First-principles data

* amorphous oxide with a metal composition of In:Ga:Zn = 4:2:3, O atom (of a hydroxyl; neighbours In at 2.30 Å (which has 6 O), In at 2.33 Å (5 O), In at 2.33 Å (5 O); H at 0.971 Å; 0.97 Å from the defect) at interstitial H (charge -1; as a hydroxyl; nearest metals Zn at 2.5 Å, In at 2.7 Å, In at 2.7 Å, In at 2.9 Å and Ga at 3.1 Å): HSE06 ΔSCF on r2SCAN geometries (remark: a learned potential made the glass; it may ionize in a larger cell; metals trap two of the electrons, and in HSE06 such forms are almost never as stable as charge +1; without the cell's charged background, about 0.2 eV higher per unit of positive charge) core-electron binding energy shift ΔCEBE of O 1s from the O mean in the defect-free film 1.03 eV
* slab of Al₀.₂₅Ga₀.₇₅N with SiO₂-covered polar faces, O atom (bonded to 2 Si at 1.65 Å with an angle of 141°; 6.2 Å into the amorphous SiO2 from the interface at the metal face (0001) of Al0.25Ga0.75N) in a stack: r2SCAN ΔSCF on HSE06 geometries (remark: atoms' shifts narrowly missed their lab check; one small model of the interface) O 1s chemical shift from the average binding energy in the bulk-like region of the amorphous SiO₂ 0.19 eV
* amorphous Al2O3 on amorphous In3GaZn2O8, O atom (bonded to 3 Al at 1.74 to 2.02 Å; 4.8 Å from the defect's centre; 0.2 Å into the amorphous Al2O3 from the interface) at an O vacancy with added NH (charge 0; 1.1 Å into the amorphous In3GaZn2O8 from the interface) in a stack: HSE06 ΔSCF (remark: atoms' shifts narrowly missed their lab check; one small model of the interface) O 1s CLS vs. the same atom with the defect absent 0.40 eV
* amorphous phase of InGaZnO₄ (270 K/ps quench), O atom (of a hydroxyl; neighbours In at 2.15 Å (which has 5 O), In at 2.19 Å (6 O); H at 0.972 Å; 0.97 Å from the defect) at interstitial H (charge +1; as a hydroxyl; nearest metals Zn at 2.6 Å, In at 2.6 Å, In at 2.7 Å, Ga at 3.4 Å and Ga at 3.4 Å): LAK ΔSCF on r2SCAN geometries (remark: a learned potential made the glass; without the cell's charged background, about 0.2 eV higher per unit of positive charge) core-electron binding energy shift ΔCEBE of O 1s from the O mean in the defect-free film 1.88 eV
* distorted form of the adsorbate-free c-TaN(100) surface, O atom (bonded to C; one of 2 alike) of intact adsorbed Mo(CO)6, θ = 0.65 nm⁻²: PBEsol ΔSCF on r2SCAN+rVV10 geometries (remark: not checked against measurements; the thin slab distorts; the surface is metastable, as it has a lower form; the slab is probably too thin, so it may be 0.4 eV off; a charge-transfer final state, so the main line may lie higher) O 1s binding energy plus the adsorbate-free surface's work function, minus the 1s binding energy of O bonded to C in gaseous hexacarbonylmolybdenum -3.41 eV
* HfO2 on GaAs(110), O atom (bonded to 3 Hf at 2.03 to 2.15 Å; 4.9 Å into the amorphous HfO2 from the interface) in a stack: PBEsol ΔSCF on HSE06 geometries (remark: atoms' shifts narrowly missed their lab check; one small model of the interface) O 1s chemical shift from the average binding energy in the bulk-like region of the amorphous HfO₂ -0.33 eV, O 1s XPS shift (initial-state part, referenced to the average peak position inside the amorphous HfO₂ film) -0.37 eV, total minus initial-state O 1s core-level shift (both relative to the mean line inside the amorphous HfO₂) 0.04 eV
* bare NiAl(110), O atom (bonded to C and Ti, and to Al of the surface; one of 3 alike) of intact adsorbed Ti(OMe)4, coverage 1.08 per nm²: PBEsol ΔSCF on r2SCAN+rVV10 geometries (remark: not checked against measurements) core-level O 1s binding-energy shift (relative to O bonded to C and Ti in gaseous Ti(OMe)4, after adding the adsorbate-free surface's work function) -0.26 eV
* SiO2 on Si(001) (model 2), O atom (bonded to 2 Si at 1.62 Å with an angle of 139°; 5.4 Å into the amorphous SiO2 from the interface) in a stack: PBEsol ΔSCF on HSE06 geometries (remark: atoms' shifts narrowly missed their lab check; one small model of the interface) O 1s chemical shift from the average binding energy in the bulk-like region of the amorphous SiO₂ 0.09 eV, O 1s XPS shift (initial-state part, referenced to the average peak position inside the amorphous SiO₂ film) 0.04 eV, total minus initial-state O 1s core-level shift (both relative to the mean line inside the amorphous SiO₂) 0.05 eV
* amorphous In-Ga-Zn oxide (In:Ga:Zn = 1:1:4), O atom (of a hydroxyl; neighbours Ga at 1.92 Å (which has 4 O), Zn at 2.09 Å (4 O), Zn at 2.14 Å (4 O); H at 1.004 Å; 1.0 Å from the defect) at interstitial H (charge +1; as a hydroxyl; nearest metals Ga at 2.5 Å, Zn at 2.5 Å, Zn at 2.5 Å, Zn at 2.6 Å and Zn at 2.9 Å): LAK ΔSCF on r2SCAN geometries (remark: a learned potential made the glass; without the cell's charged background, about 0.2 eV higher per unit of positive charge) core-electron binding energy shift ΔCEBE of O 1s from the O mean in the defect-free film 2.21 eV
* bixbyite In₂O₃, interstitial oxygen adjacent to hydrogen in an interstitial position (Oᵢ–Hᵢ), charge +1, atom: O with 1 O at 1.49 Å and 3 In at 2.16 to 2.25 Å, bonded to the defect's own O: PBEsol ΔSCF on r2SCAN geometries (remark: such values missed their lab check) O 1s binding energy shift with respect to the pristine bulk 2.60 eV
* clean Mo(110) surface, O atom (in CH3O; bonded to C, and to 3 Mo of the surface) of reacted Si(nPr)(OMe)3 (split into C5H13O2Si (on Mo) and CH3O (on Mo)), θ = 0.65 nm⁻²: PBEsol ΔSCF on r2SCAN+rVV10 geometries (remark: not checked against measurements; other products may be lower) core-level O 1s binding-energy shift (relative to O bonded to C and Si in gaseous Si(nPr)(OMe)3, after adding the adsorbate-free surface's work function) -0.83 eV
* a-In-Ga-O (cation ratio In:Ga = 3:1), O atom (of a hydroxyl; neighbours In at 2.15 Å (which has 5 O), In at 2.19 Å (5 O); H at 0.982 Å; 0.98 Å from the defect) at interstitial H (charge -1; as a hydroxyl; nearest metals In at 2.7 Å, In at 2.7 Å, In at 2.7 Å, Ga at 2.8 Å and In at 3.2 Å): LAK ΔSCF on r2SCAN geometries (remark: a learned potential made the glass; metals trap two of the electrons, and in HSE06 such forms are almost never as stable as charge +1; includes a lasting rearrangement of the glass; without the cell's charged background, about 0.2 eV higher per unit of positive charge) core-electron binding energy shift ΔCEBE of O 1s from the O mean in the defect-free film 1.44 eV
* Al-doped HfO2/SiO2 on Si(001), O atom (bonded to 4 Hf at 2.08 to 2.42 Å; 4.8 Å into the amorphous HfO2 from the SiO2/HfO2 interface nearest the channel's upper face) in a stack: r2SCAN ΔSCF on HSE06 geometries (remark: atoms' shifts narrowly missed their lab check; one small model of the interface; a final state kept from drawing electrons into an empty level; includes this model's interface dipole) O 1s core-electron binding-energy shift ΔE_b against the interior average of the amorphous SiO₂ on the top face of the channel -0.84 eV
* α-cristobalite SiO₂(101) surface with 4.9 single silanol groups per nm², O atom (in C6H20HfN3O3Zr; bonded to H, Zr and Hf) of the adsorbed product of the step Zr-O-H* + Hf(NMe2)4 → Zr-O-Hf(NMe2)3* + HNMe2 (earlier: ZrCl4 binds at O-H and loses Cl as HCl, then H2O replaces the grafted group's Cl with OH, releasing HCl (three times)), θ = 0.61 nm⁻²: r2SCAN ΔSCF on r2SCAN+rVV10 geometries (remark: not checked against measurements; the product may have lower forms) shift in O 1s core ionisation energy relative to oxygen attached to 2 H in H₂O gas -2.22 eV, initial-state contribution to the O 1s core-level shift relative to O bonded to 2 H in gas-phase H₂O 0.58 eV, final-state contribution to the O 1s core-level shift relative to O bonded to 2 H in gas-phase H₂O -2.80 eV
* amorphous Al2O3 on amorphous InGaZnO4, O atom (bonded to 1 H at 0.97 Å, 1 Al at 1.94 Å, 1 Cu at 2.09 Å and 1 Ga at 2.10 Å; bonded to the added H and Cu; 0.7 Å into the amorphous InGaZnO4 from the interface) at Cu on Ga's site with added H (charge 0; spin moment 1 μB; 1.6 Å into the amorphous InGaZnO4 from the interface) in a stack: HSE06 ΔSCF (remark: atoms' shifts narrowly missed their lab check; one small model of the interface; the mean of any spin-split line) O 1s CLS vs. the same atom with the defect absent 1.69 eV
* clean Ru(0001) surface, O atom (in C5H7CuO2; bonded to C and Cu) of the adsorbed product of the step Cu(acac)2 → Cu(acac)* + acac*, θ = 0.99 nm⁻²: RPBE ΔSCF on r2SCAN+rVV10 geometries (remark: not checked against measurements; the product may have lower forms) ΔBE(O 1s) vs. O bonded to 2 H in gas-phase H₂O, after adding the work function Φ of the adsorbate-free surface -3.93 eV
* amorphous In-Ga-Zn oxide (In:Ga:Zn = 3:1:2), O atom (of a hydroxyl; neighbours In at 2.21 Å (which has 5 O), In at 2.26 Å (6 O), In at 2.37 Å (6 O); H at 0.966 Å; 0.97 Å from the defect) at interstitial H (charge +1; as a hydroxyl; nearest metals Ga at 2.7 Å, In at 2.8 Å, In at 2.8 Å, In at 2.8 Å and Zn at 2.9 Å): HSE06 ΔSCF on r2SCAN geometries (remark: a learned potential made the glass; includes a lasting rearrangement of the glass; without the cell's charged background, about 0.2 eV higher per unit of positive charge) core-electron binding energy shift ΔCEBE of O 1s from the O mean in the defect-free film 2.05 eV
* clean RuAl(110), O atom (in C5CrO5; bonded to C and Cr) of reacted Cr(CO)6 (split into C5CrO5 (on Al and Ru) and CO (on Al and Ru)), θ = 1.00 nm⁻²: PBEsol ΔSCF on r2SCAN+rVV10 geometries (remark: not checked against measurements; other products may be lower) ΔE_B(O 1s) relative to C-bonded O in Cr(CO)₆ gas with the surface's pre-adsorption work function added -3.97 eV
* amorphous Al2O3 on amorphous InGaZn4O7, O atom (bonded to 3 Zn at 1.91 to 2.06 Å and 1 In at 2.15 Å; 4.7 Å from the defect's centre; 2.8 Å into the amorphous InGaZn4O7 from the interface) at Si on Zn's site with added H (charge +1; 2.6 Å into the amorphous InGaZn4O7 from the interface) in a stack: HSE06 ΔSCF (remark: atoms' shifts narrowly missed their lab check; one small model of the interface; includes a wider rearrangement of the stack) ΔE_B(O 1s) referenced to the average line position inside the a-InGaZn₄O₇ layer without the defect -0.12 eV
* amorphous oxide with a metal composition of In:Ga:Zn = 1:3:6, O atom (neighbours Ga at 1.80 Å (which has 4 O), Ga at 1.85 Å (4 O), Zn at 2.06 Å (4 O); 3.22 Å from the defect) at an O vacancy (charge +2; the missing O was bonded to 2 Ga and 1 Zn; nearest metals Ga at 1.8 Å, Zn at 2.0 Å, Ga at 2.7 Å, Zn at 3.0 Å and Zn at 3.5 Å): LAK ΔSCF on r2SCAN geometries (remark: not checked against measurements; a learned potential made the glass; includes a lasting rearrangement of the glass; without the cell's charged background, about 0.2 eV higher per unit of positive charge) core-electron binding energy shift ΔCEBE of O 1s from the O mean in the defect-free film 0.08 eV
* amorphous In-Ga-Zn oxide (In:Ga:Zn = 2:1:2), O atom (neighbours Ga at 1.89 Å (which has 5 O), Zn at 1.94 Å (4 O), Zn at 1.94 Å (4 O); 3.45 Å from the defect) at interstitial H (charge -1; as H on metal; nearest metals Zn at 1.6 Å, In at 2.1 Å, Zn at 2.5 Å, Ga at 2.5 Å and Zn at 3.2 Å): LAK ΔSCF on r2SCAN geometries (remark: not checked against measurements; a learned potential made the glass; usually not the lowest form at this charge; includes a lasting rearrangement of the glass; without the cell's charged background, about 0.2 eV higher per unit of positive charge) core-electron binding energy shift ΔCEBE of O 1s from the O mean in the defect-free film -0.20 eV
* TiN(001)–amorphous HfO₂–TiN(001) junction, O atom (bonded to 3 Hf at 2.12 to 2.42 Å and 1 Ti at 2.14 Å; 2.5 Å from the defect's centre; 2.2 Å into the amorphous HfO2 from the electrode's outer plane) at an O vacancy (4.3 Å into the amorphous HfO2 from the electrode's outer plane) in a stack: PBEsol ΔSCF on r2SCAN geometries (remark: atoms' shifts narrowly missed their lab check; one small model of the interface; the stack has a lower, rebuilt form; the shift's zero is unsure by a few tenths of an eV) O 1s binding energy shift with respect to the average in defect-free amorphous HfO₂ at 3–5.5 Å from the metal -0.31 eV, initial-state contribution to the O 1s core-level shift relative to the average line 3 to 5.5 Å from the metal in defect-free amorphous HfO₂ 0.01 eV, final-state relaxation contribution to the O 1s BE shift relative to the average for atoms 3 to 5.5 Å from the metal in pristine amorphous HfO₂ -0.32 eV
* amorphous In-Zn oxide (In:Zn = 1:1), O atom (of a hydroxyl; neighbours Zn at 2.06 Å (which has 4 O), In at 2.28 Å (6 O), In at 2.29 Å (6 O); H at 0.972 Å; 0.97 Å from the defect) at interstitial H (charge +1; as a hydroxyl; nearest metals Zn at 2.5 Å, In at 2.6 Å, In at 2.6 Å, Zn at 2.6 Å and Zn at 2.9 Å): LAK ΔSCF on r2SCAN geometries (remark: a learned potential made the glass; includes a lasting rearrangement of the glass; without the cell's charged background, about 0.2 eV higher per unit of positive charge) core-electron binding energy shift ΔCEBE of O 1s from the O mean in the defect-free film 1.86 eV
* corundum (Al₂O₃), gallium dopant on an aluminum site adjacent to a carbon dopant on an aluminum site (Ga_Al–C_Al), charge +1, atom: O with 1 C at 1.30 Å and 1 Al at 2.00 Å, 1.3 Å from the defect: r2SCAN ΔSCF (remark: such values missed their lab check) O 1s binding energy shift with respect to the pristine bulk 2.78 eV, O 1s initial-state CLS vs. defect-free bulk 2.90 eV, final-state contribution to the O 1s core-level shift relative to the perfect crystal -0.12 eV
* a-In-Zn-O (cation ratio In:Zn = 1:2), O atom (neighbours Zn at 2.02 Å (which has 4 O), Zn at 2.06 Å (4 O), Zn at 2.09 Å (4 O), In at 2.12 Å (5 O); 2.34 Å from the defect) at an O vacancy (charge +2; the missing O was bonded to 3 In and 2 Zn; nearest metals Zn at 2.2 Å, In at 2.4 Å, In at 2.4 Å, Zn at 2.4 Å and In at 2.6 Å): HSE06 ΔSCF on r2SCAN geometries (remark: not checked against measurements; a learned potential made the glass; without the cell's charged background, about 0.2 eV higher per unit of positive charge) core-electron binding energy shift ΔCEBE of O 1s from the O mean in the defect-free film 0.58 eV
* amorphous In-Ga-Zn oxide (In:Ga:Zn = 2:1:1), O atom (neighbours In at 2.15 Å (which has 5 O), In at 2.23 Å (5 O), In at 2.27 Å (6 O), In at 2.27 Å (6 O)), defect-free, quenched sample 7: HSE06 ΔSCF on r2SCAN geometries (remark: not checked against measurements; a learned potential made the glass) core-electron binding energy shift ΔCEBE of O 1s from the O mean in the defect-free film -0.23 eV
* OH-terminated amorphous HfO₂ (6.7 OH nm⁻²), O atom (in CO2; bonded to C, and to Hf of the surface) of reacted CO2 (turned into CHO3 (with OH from the slab, on Hf)), θ = 0.84 nm⁻²: HSE06 ΔSCF on r2SCAN+rVV10 geometries (remark: not checked against measurements; one small patch, and a learned potential made the glass; other products may be lower) O 1s XPS chemical shift referenced to the O atom bonded to C in the free CO₂ molecule -5.16 eV
* beta-Si₃N₄ in P6₃/m, hexagonal, oxygen in an interstitial position adjacent to a silicon antisite on the nitrogen site (Oᵢ–Si_N), charge -3, on the N site with 3 Si at 1.73 to 1.74 Å, atom: O with 3 Si at 1.77 to 1.85 Å and 1 N at 2.23 Å, part of the defect: r2SCAN ΔSCF (remark: such values missed their lab check) O 1s XPS chemical shift vs. O on the N site (q = +1) -5.28 eV, initial-state contribution to the O 1s core-level shift relative to substitutional O on the N site in charge state +1 -4.89 eV, final-state component of the O 1s CLS (vs. O_N with q = +1) -0.39 eV
* amorphous Al₂O₃ layer between (001)-oriented TaN electrodes with an additional 4.8 oxygen atoms per square nanometre, O atom (bonded to 3 Al at 1.76 to 1.80 Å; bonded to the added Al; 2.0 Å into the amorphous Al2O3 from the electrode's outer plane) at Al on Ta's site (0.3 Å outside the electrode's outer plane) in a stack: LAK ΔSCF on r2SCAN geometries (remark: atoms' shifts narrowly missed their lab check; one small model of the interface; the stack has a lower, rebuilt form; the shift's zero is unsure by a few tenths of an eV) O 1s binding energy shift with respect to the average in defect-free amorphous Al₂O₃ at 3–5.5 Å from the metal 0.47 eV
* monoclinic HfO₂(001) film on an amorphous SiO₂ substrate, O atom (bonded to 1 Si at 1.64 Å and 2 Hf at 2.15 to 2.19 Å; 2.4 Å from the defect's centre; 0.2 Å into the amorphous SiO2 from the interface) at an O vacancy (charge -1; spin moment 1 μB; 0.5 Å into the monoclinic HfO2 from the interface) in a stack: PBEsol ΔSCF on HSE06 geometries (remark: atoms' shifts narrowly missed their lab check; one small model of the interface; the mean of any spin-split line; includes this model's interface dipole) O 1s XPS chemical shift from the mean line inside the monoclinic HfO₂ layer of the defect-free stack 0.43 eV
* CoSi₂(111) (bare, Si-Co-Si termination), O atom (bonded to N, and to Si of the surface) of intact adsorbed Co(CO)3(NO), θ = 0.91 nm⁻²: r2SCAN ΔSCF on r2SCAN+rVV10 geometries (remark: not checked against measurements; at best metastable, as a reacted form is lower) ΔE_B(O 1s) relative to N-bonded O in Co(CO)₃(NO) gas with the surface's pre-adsorption work function added -4.04 eV, O 1s BE shift, initial-state part (adsorbate-free surface WF added, reference: O bonded to N in gas-phase Co(CO)₃(NO)) -1.69 eV, final-state relaxation contribution to the O 1s chemical shift from oxygen bonded to nitrogen in the free Co(CO)₃(NO) molecule, vacuum-referenced by adding the adsorbate-free surface's work function -2.35 eV
* HfO₂ film on the Si(001) substrate, O atom (bonded to 3 Hf at 2.03 to 2.16 Å; 7.2 Å into the amorphous HfO2 from the interface) in a stack: PBEsol ΔSCF on HSE06 geometries (remark: atoms' shifts narrowly missed their lab check; one small model of the interface) O 1s chemical shift from the average binding energy in the bulk-like region of the amorphous HfO₂ -0.20 eV, O 1s XPS shift (initial-state part, referenced to the average peak position inside the amorphous HfO₂ film) -0.18 eV, total minus initial-state O 1s core-level shift (both relative to the mean line inside the amorphous HfO₂) -0.02 eV